Calculated properties

At the r2SCAN level, the (11-20) surface of RhNiCu2 [R-3m] (7.7 Å film) shows a density of states within about 0.2 eV of the Fermi energy of 0.867 states/eV per atom, an electron spin polarization in an energy window around EF of -48.03 % and a maximum site-projected spin moment of 0.784 μ_B. Experiment gives Si (Fd-3m) a = 5.43 Å (cubic). At the r2SCAN level, Si shows a unit-cell parameter a of 5.445 Å. At the HSEsol level, arsenic on the antimony site in CsCaSbBr6 [P312, trigonal] (25% As doping) shows a theoretical widest band gap in the vicinity of the Fermi level of 3.876 eV and a theoretical energy gap between occupied and unoccupied states of 3.876 eV. According to PBEsol, ZrInTe [I4/mmm, tetragonal] has a density of states within about 0.2 eV of the Fermi energy of 0.435 states/eV per atom, a Hill shear modulus of 51.95 GPa, a polycrystalline Young's modulus (Hill) of 130.9 GPa, a C11 of 144.0 GPa, a C12 of 83.48 GPa and a C13 of 51.51 GPa. According to PET-OMAD-S (machine-learned potential), Y2Zn8InGa [Immm, orthorhombic] has a bulk modulus B of 81 GPa. According to PBEsol, BaMgGa3 [I-4m2, tetragonal] (remark: without LO-TO splitting) has an ω_max(Γ) of 233 cm⁻¹. According to r2SCAN, copper on the iron site (next to 8 Fe) in Fe9PtNi2 [P4/mmm, tetragonal] (1/18 substitution) (remark: doubtful: the cells may differ in a second way, such as a distortion that only some of them made, so their differences needn't come from the stated change) has a net spin magnetisation per cell of 50.79 μ_B. At the mBEEF level, MgNi2Al(110) [P4/mmm, tetragonal] (4.1-Å-thick slab) (remark: doubtful: it includes the strain energy of another functional's geometry) shows a surface energy per unit area of 1.63 J/m2. According to PBEsol, V8Ir [I4/mmm, tetragonal] has a C33 of 331.9 GPa, a C44 of 58.77 GPa, a Poisson's ratio (Voigt–Reuss–Hill average) of 0.369, a vL (polycrystal) of 6.022 km s⁻¹, a transverse wave speed cT in a polycrystalline solid of 2.742 km s⁻¹ and a θD^el of 391.8 K. According to SevenNet-0 (machine-learned potential), Ta3WMo2(101) [P4/mmm, tetragonal] (9.1-Å-thick slab) has a surface energy per unit area of 3.13 J/m2. At the HSE06 level, a neutral missing tin atom (next to 2 Ge and 2 Si) in Sn2Ge5Si [Pm, monoclinic] (32-atom simulation cell, with respect to the elemental phases) (remark: doubtful: it includes the strain energy of another functional's geometry) shows an E_f of 3.68 eV. According to WC, lanthanum on the barium site in BaZn2 [Imma, orthorhombic] (1/8 substitution) (remark: doubtful: it includes the strain energy of another functional's geometry) has a ΔE_sub of -0.84 eV.